First-principles data

Task: estimate the r2SCAN result for Fe6 Pt1 Rh5 [P2/m].
Answer: average Bader charge of Fe 0.70 e, average Bader charge of Rh -0.63 e and average Bader charge of Pt -1.05 e

Q: What does r2SCAN give for Ge3 Pt4 Ti1 Y2 [P-4m2]?
A: The average Bader charge of Y is 1.81 e, the average Bader charge of Ti is 1.48 e, the average Bader charge of Pt is -1.33 e and the average Bader charge of Ge is 0.08 e.

Task: estimate the r2SCAN result for Y2CuAuO4 [P-6m2].
Answer: average Bader charge of Y 2.24 e, average Bader charge of Cu 0.54 e, average Bader charge of Au 0.36 e and average Bader charge of O -1.34 e

Task: estimate the r2SCAN result for Ag5 Ba6 In1 [Immm].
Answer: average Bader charge of Ba 1.13 e, average Bader charge of Ag -1.10 e and average Bader charge of In -1.30 e

Task: estimate the r2SCAN result for AgCrZrS4 [Imma].
Answer: average Bader charge of Ag 0.49 e, average Bader charge of Cr 1.42 e, average Bader charge of Zr 2.22 e and average Bader charge of S -1.03 e

Task: estimate the r2SCAN+U result for F6 O2 V3 [P-1].
Answer: average Bader charge of V 2.15 e, average Bader charge of O -1.06 e and average Bader charge of F -0.72 e

Task: estimate the r2SCAN+U result for Br12 Cs3 Pu4 [Im-3].
Answer: average Bader charge of Cs 0.88 e, average Bader charge of Pu 1.64 e and average Bader charge of Br -0.77 e

Q: What does r2SCAN+rVV10 give for Cs4 Eu1 Se9 Sn3 [R3]?
A: The average Bader charge of Cs is 0.80 e, the average Bader charge of Eu is 1.52 e, the average Bader charge of Sn is 1.24 e and the average Bader charge of Se is -0.94 e.

Task: estimate the r2SCAN+rVV10 result for C9H11O3N [P1].
Answer: average Bader charge of C 0.37 e, average Bader charge of H 0.15 e, average Bader charge of O -1.22 e and average Bader charge of N -1.32 e

Task: estimate the r2SCAN result for polonium dioxide [Fm-3m].
Answer: average Bader charge of Po 2.47 e and average Bader charge of O -1.24 e

Task: estimate the r2SCAN result for Al1 Co1 Ga2 Ir2 Zr3 [Amm2].
Answer: average Bader charge of Zr 1.64 e, average Bader charge of Co -1.49 e, average Bader charge of Ir -2.26 e, average Bader charge of Ga -0.17 e and average Bader charge of Al 1.41 e

Task: estimate the r2SCAN result for AgZnSb [Aem2].
Answer: average Bader charge of Ag -0.02 e, average Bader charge of Zn 0.32 e and average Bader charge of Sb -0.30 e

Q: What does r2SCAN+U give for Li3WF7 [R3m]?
A: The average Bader charge of Li is 0.93 e, the average Bader charge of W is 2.75 e and the average Bader charge of F is -0.79 e.

Q: What does r2SCAN give for HfZrTiNi2Pd2As4 [Pm]?
A: The average Bader charge of Hf is 1.76 e, the average Bader charge of Zr is 1.64 e, the average Bader charge of Ti is 1.43 e, the average Bader charge of Ni is -0.21 e, the average Bader charge of Pd is -0.50 e and the average Bader charge of As is -0.86 e.

Q: What does r2SCAN give for Al2 Cu1 Mn1 [P4/mmm]?
A: The average Bader charge of Mn is -0.58 e, the average Bader charge of Cu is -1.25 e and the average Bader charge of Al is 0.91 e.

Q: What does r2SCAN give for Ag2 F6 K1 Rh1 [R-3]?
A: The average Bader charge of K is 0.89 e, the average Bader charge of Ag is 0.79 e, the average Bader charge of Rh is 1.66 e and the average Bader charge of F is -0.69 e.

Task: estimate the r2SCAN result for Ir1 Y5 Zn4 [P4/mmm].
Answer: average Bader charge of Y 1.53 e, average Bader charge of Ir -2.06 e and average Bader charge of Zn -1.40 e

Q: What does r2SCAN give for Cr2 Ni1 Rh1 [Pmmn]?
A: The average Bader charge of Cr is 0.70 e, the average Bader charge of Ni is -0.45 e and the average Bader charge of Rh is -0.95 e.

Task: estimate the r2SCAN+rVV10 result for C12H14N4 [P-1].
Answer: average Bader charge of C 0.30 e, average Bader charge of H 0.10 e and average Bader charge of N -1.24 e

Q: What does r2SCAN give for Mg1 Rh1 Sc3 [C2/m]?
A: The average Bader charge of Sc is 1.07 e, the average Bader charge of Mg is -0.19 e and the average Bader charge of Rh is -2.88 e.

Q: What does r2SCAN give for Ir1 V5 [Cmmm]?
A: The average Bader charge of V is 0.39 e and the average Bader charge of Ir is -1.93 e.

Q: What does r2SCAN+rVV10 give for BaPb2As2 [R-3m]?
A: The average Bader charge of Ba is 1.29 e, the average Bader charge of Pb is 0.47 e and the average Bader charge of As is -1.11 e.

Q: What does r2SCAN+U give for F5 Mo1 Sr1 [C2/c]?
A: The average Bader charge of Sr is 1.76 e, the average Bader charge of Mo is 2.16 e and the average Bader charge of F is -0.78 e.

Task: estimate the r2SCAN result for Sc6RuZn3 [P21/m].
Answer: average Bader charge of Sc 1.34 e, average Bader charge of Ru -2.81 e and average Bader charge of Zn -1.73 e